{"formula": "Tl₂Mn₂SbSe₆", "sg": "No. 12", "case": "121Sb nuclear gamma resonance (NGR) spectrum", "xc": "r²SCAN+rVV10", "δIS (Sb, rel. to InSb) [mm/s]": -5.18, "electric quadrupole interaction parameter eQV_zz for antimony [mm/s]": 0.51, "zz component of the Sb electric-field-gradient tensor in its principal axis system [×10²¹ V/m²]": -1.16, "asymmetry parameter η of the Sb EFG tensor": 0.35}
{"formula": "Rh2PtSb", "sg": "Immm", "case": "121Sb Mössbauer spectrum", "xc": "r2SCAN", "δIS (Sb, rel. to InSb) [mm/s]": 2.63, "electric quadrupole interaction parameter eQV_zz for antimony [mm/s]": -5.59, "zz component of the Sb electric-field-gradient tensor in its principal axis system [×10²¹ V/m²]": 12.8, "asymmetry parameter η of the Sb EFG tensor": 0.35}
{"formula": "LaIrSb", "sg": "No. 189", "case": "121Sb nuclear gamma resonance (NGR) spectrum", "xc": "r2SCAN", "δIS (Sb, rel. to InSb) [mm/s]": 0.91, "electric quadrupole interaction parameter eQV_zz for antimony [mm/s]": -5.54, "zz component of the Sb electric-field-gradient tensor in its principal axis system [×10²¹ V/m²]": 12.6, "asymmetry parameter η of the Sb EFG tensor": 0.22}
{"formula": "La₅Ge₂Sb", "sg": "No. 140", "case": "121Sb nuclear gamma resonance (NGR) spectrum", "xc": "r2SCAN", "δIS (Sb, rel. to InSb) [mm/s]": 1.36, "electric quadrupole interaction parameter eQV_zz for antimony [mm/s]": -0.31, "zz component of the Sb electric-field-gradient tensor in its principal axis system [×10²¹ V/m²]": 0.71, "asymmetry parameter η of the Sb EFG tensor": 0.00}